compound & symmetry & theory & remark & magnetization M [Bohr magnetons per atom] \\
\hline
sulvanite-type TaCu3Te4 & - & r²SCAN+rVV10 & - & 0.0 \\
eitelite Na2MgC2O6 & - & r2SCAN & - & 0.0 \\
LaAs2 & P21/c & r2SCAN & - & 0.0 \\
In6Ni4Ca & P-6m2, #187 & r2SCAN & - & 0.0 \\
Ni2CaO4 & Cmcm, #63 & r2SCAN & the magnetic order is undecided & 0.3 \\
PdSrLi3 & I4mm, #107 & r2SCAN & - & 0.0 \\
CaLi4Sb2 & R-3m, #166 & r²SCAN+rVV10 & - & 0.0 \\
Rh2CuO4 & I41/amd, #141 & r2SCAN & - & 0.1 \\
SnZn2S4 & I-42m, #121 & r2SCAN & - & 0.0 \\
BaCu4VO17P4 & P4212, #90 & r²SCAN+U+rVV10 & - & 0.0 \\
Mg3Si2O5(OH)4 & P31m & r2SCAN & - & 0.0 \\
Ge2As2Se5 & P-3m1 & vdW-DF-cx & - & 0.0 \\